## BaCa3S4 (P63/mmc, hexagonal)
r2SCAN and r2SCAN+rVV10 results
ε_inf: 4.65
ionic contribution to the dielectric constant: 6.16
refractive index: 2.16
Δn: 0.043
reflectivity below the band gap: 0.134
electronic polarizability αe: 26.1 Å³ per formula unit

## Zn(HSO4)2 (P21/c, monoclinic)
HSE results
ε_inf: 2.43
refractive index: 1.56
Δn: 0.056
reflectivity below the band gap: 0.048
electronic polarizability αe: 11.2 Å³ per formula unit

## La2MgZnSe5 (Cmc21, orthorhombic)
r²SCAN results
ε_inf: 7.66
ionic contribution to the dielectric constant: 11.5
refractive index: 2.77
Δn: 0.008
reflectivity below the band gap: 0.220
electronic polarizability αe: 36.2 Å³ per formula unit

## ScAlN2 (Pmc21)
HSE results
ε_inf: 5.07
refractive index: 2.25
Δn: 0.075
reflectivity below the band gap: 0.148
electronic polarizability αe: 6.67 Å³ per formula unit

## Ba2LaRuO6 (C2/m, monoclinic)
HSE results
ε_inf: 5.00
refractive index: 2.24
Δn: 0.012
reflectivity below the band gap: 0.146
electronic polarizability αe: 21.4 Å³ per formula unit

## Na3Cu(NO3)(P2O7)·3H2O (P21/m, monoclinic)
HSE results
ε_inf: 2.29
refractive index: 1.51
Δn: 0.059
reflectivity below the band gap: 0.042
electronic polarizability αe: 20.1 Å³ per formula unit

## filled skutterudite ThRu4P12
r²SCAN results
ε_inf: 17.7
ionic contribution to the dielectric constant: 19.7
refractive index: 4.21
Δn: 0.000
reflectivity below the band gap: 0.379
electronic polarizability αe: 53.3 Å³ per formula unit

## Mg2Sn2AsP3 (C2, monoclinic)
r2SCAN and r2SCAN+rVV10 results
ε_inf: 8.45
ionic contribution to the dielectric constant: 2.47
refractive index: 2.91
Δn: 0.104
reflectivity below the band gap: 0.238
electronic polarizability αe: 34.6 Å³ per formula unit

## Sr2Fe2OS2F2 (I4/mmm)
r2SCAN and HSE06 results
ε_inf: 4.34
ionic contribution to the dielectric constant: 11.8
refractive index: 2.08
Δn: 0.242
reflectivity below the band gap: 0.123
electronic polarizability αe: 18.3 Å³ per formula unit

## KNd(SO4)2 (P-1, triclinic)
HSE results
ε_inf: 2.66
refractive index: 1.63
Δn: 0.071
reflectivity below the band gap: 0.057
electronic polarizability αe: 13.5 Å³ per formula unit

## LaInTe2 (Amm2)
HSE results
ε_inf: 18.4
refractive index: 4.29
Δn: 1.325
reflectivity below the band gap: 0.386
electronic polarizability αe: 25.3 Å³ per formula unit

## Mg2(AsO4)F (Cc, monoclinic)
r²SCAN results
ε_inf: 2.65
ionic contribution to the dielectric constant: 4.24
refractive index: 1.63
Δn: 0.027
reflectivity below the band gap: 0.057
electronic polarizability αe: 7.90 Å³ per formula unit